HSE06 gives the vacancy-nitrogen pair (V_Ga–N_O) in β-gallium oxide (charge -1, spin 1/2, on the Ga site with 4 O at a mean 1.84 Å and the O site with 3 Ga at a mean 1.87 Å, about C1 symmetry, nucleus: Ga with 3 O at 1.83 to 1.88 Å and 1 N at 1.93 Å, 1.93 Å from the atom with the most spin) (remark: this charge is never the stable one; the isotropic part lacks core polarization) a gallium-69 contact hyperfine constant of -109 MHz and an anisotropic part (A∥ − a_iso)/2 of the ⁶⁹Ga hyperfine interaction of 5.98 MHz. r2SCAN on HSE06 geometries gives a vacancy of P in zinc-blende GaP (F-43m) (charge 0, spin 1/2, about Cs symmetry, nucleus: Ga with 3 P at 2.35 to 2.41 Å, with the most spin, mean of 2 alike) (remark: this charge is never the stable one; the isotropic part lacks core polarization; in a test radical the isotropic part was over 25% off the all-electron value) a gallium-69 contact hyperfine constant of 621 MHz and an anisotropic part (A∥ − a_iso)/2 of the ⁶⁹Ga hyperfine interaction of 32.9 MHz. DD-PBE0 on HSE06 geometries predicts that germanium substituting for nitrogen in gallium nitride (charge +1, spin 1, about C3v symmetry, nucleus: Ga with 4 N at 1.94 to 1.96 Å, 3.75 Å from the atom with the most spin, mean of 3 alike) (remark: the isotropic part lacks core polarization) has a gallium-69 contact hyperfine constant of -8.31 MHz and an anisotropic part (A∥ − a_iso)/2 of the ⁶⁹Ga hyperfine interaction of 0.25 MHz. PBEsol on HSE06 geometries gives the fluorine-tin pair (F_i–Sn_Ga) in IGZO (#10) (Ga and Zn ordered in rows, charge +1, spin 1/2, about Cs symmetry, nucleus: Ga with 5 O at 1.90 to 2.01 Å, 2.01 Å from the atom with the most spin) (remark: the isotropic part lacks core polarization) a gallium-69 contact hyperfine constant of -78.6 MHz and an anisotropic part (A∥ − a_iso)/2 of the ⁶⁹Ga hyperfine interaction of -1.07 MHz.